Computed values

H substituting for N (site 4 of 4) in Hf3Ti4N7 in R-3m (4.76% H) was studied in rev-vdW-DF2, where its mean density of states in a window of roughly ±0.4 eV centred on EF equals 0.370 states/eV per atom.
orthorhombic Mg₅VRh₆ in Cmmm was studied in r²SCAN+rVV10 (remark: doubtful: it includes the strain energy of another functional's geometry), where its ΔHf equals -0.52 eV/atom.
Within HSE12, Fr3FeF6 in Fm-3m is found to have a theoretical maximum bandgap in the neighbourhood of the Fermi energy of 6.069 eV, a theoretical energy separation between the highest filled and lowest empty states of 6.069 eV and a largest local spin magnetic moment μ_spin of 4.309 μ_B.
tetragonal HfZr₄C₄N(001) surface in I4/mmm (film thickness 11.6 Å) was studied in HSE06, where its theoretical bandgap equals 0.00 eV.
Within HSE06, Ga substituting for Pt (site 2 of 2) in Pt3Ni5 in C2/m (1 in 9) (remark: doubtful: the cells may be in different spin or electronic states, so their differences needn't come from the stated change) is found to have a mean density of states in a window of roughly ±0.4 eV centred on EF of 0.297 states/eV per atom, a spin polarization ratio near the Fermi energy of -16.17 %, a net spin magnetic moment per cell of 15.47 μ_B and a largest local spin magnetic moment μ_spin of 1.168 μ_B.
A neutral Rh-on-Pt antisite (site 5 of 5) in tetragonal WRhPt₁₄ in P4/mmm (32-site supercell, all Δμ = 0 relative to the elemental phases) was studied in r²SCAN, where its formation energy E_f equals -0.03 eV.
monoclinic TlIn₄I₅ in C2/m was studied in r²SCAN, where its cell length a equals 8.565 Å, its b equals 4.948 Å and its unit-cell parameter c equals 20.37 Å.
Within GGA-PBEsol, tetragonal La₃NdTe₄Cl₄ in I4mm is found to have a density ρ of 6.179 g/cm³, a mean distance to the closest neighbouring atom of 3.062 Å, a cell length a of 6.309 Å, a unit-cell parameter c of 16.38 Å, a Nd–neighbour distance averaged over the 9 closest atoms of 3.152 Å and a La–neighbour distance averaged over the 9 closest atoms of 3.155 Å.
The (010) surface of Ba3Au4Cu2 in C2/m (4.6 Å film) was studied in optB88-vdW, where its mean density of states in a window of roughly ±0.2 eV centred on EF equals 0.406 states/eV per atom.
Substitutional Lu on the Sc site in cubic ScVFe₄ in F4̄3m (1-in-4 replacement) was studied in GGA-PBEsol (remark: doubtful), where its mean density of states in a window of roughly ±0.4 eV centred on EF equals 1.158 states/eV per atom, its spin polarization ratio near the Fermi energy equals -17.73 %, its net spin magnetic moment per cell equals 19.85 μ_B and its largest local spin magnetic moment μ_spin equals 1.724 μ_B.
A neutral C vacancy (site 1 of 2) in V4C3 in Cmmm (28-atom cell) was studied in r²SCAN, where its mean density of states in a window of roughly ±0.4 eV centred on EF equals 0.632 states/eV per atom.
Substitutional Cd on the Bi site in tetragonal La₂BiO₂ in I4/mmm (1-in-5 replacement) was studied in r²SCAN, where its substitution energy equals 1.20 eV.
Within r²SCAN+rVV10, a neutral O vacancy in trigonal RaMnTeO₆ in P312 (periodic cell with 27 atoms) (remark: doubtful: the result may have an error that comes from the set-up or the analysis) is found to have a largest local spin magnetic moment μ_spin of 2.644 μ_B.
A 2D slab of triclinic HgTeCl in P1̄ (1-layer slab) was studied in r²SCAN+D3(BJ), where its CBM effective mass equals 0.39 mₑ.
Within GGA-PBEsol, the (010) surface of Ge2Bi2Se5 in Cm (8.6 Å film) is found to have a valence band maximum below the vacuum level of 4.56 eV.
orthorhombic Fe₂GeO₅(001) surface in Cmcm (film thickness 9.4 Å) was studied in GGA-PBEsol, where its mean density of states in a window of roughly ±0.2 eV centred on EF equals 0.281 states/eV per atom, its spin polarization ratio near the Fermi energy equals -57.70 % and its largest local spin magnetic moment μ_spin equals 3.727 μ_B.